Calculated properties

rock-salt PbTe, +2.4% uniaxial strain along [001], other dimensions held by MACE-MPA-0 (machine-learned potential) → E_strain 5.348 meV atom⁻¹, uniaxial stress σ (positive in tension) 1.939 GPa